Computed values

Calculations on a Zr dopant on an Al site neighboring a Mg dopant on an Al site in sapphire (aluminium oxide) (charge -1, spin 1/2, about C1 symmetry, nucleus: Al with 6 O at 1.80 to 2.00 Å, 3.27 Å from the atom with the most spin) with HSE06 (remark: the isotropic part lacks core polarization) yield a principal ²⁷Al hyperfine value (smallest in size) of 14.3 MHz, a principal ²⁷Al hyperfine value (middle in size) of 15.4 MHz and a principal ²⁷Al hyperfine value (largest in size) of 17.2 MHz.
With HSE06, we obtain for a missing Al atom neighboring a Zn dopant on an Al site in wurtzite aluminium nitride (P63mc) (charge 0, spin 1, about Cs symmetry, nucleus: Al with 4 N at 1.85 to 1.90 Å, 4.66 Å from the atom with the most spin, mean of 2 alike) (remark: the ground state is unsure; may be spin-contaminated; the isotropic part lacks core polarization) a principal ²⁷Al hyperfine value (smallest in size) of 13.1 MHz, a principal ²⁷Al hyperfine value (middle in size) of 14.8 MHz and a principal ²⁷Al hyperfine value (largest in size) of 16.0 MHz.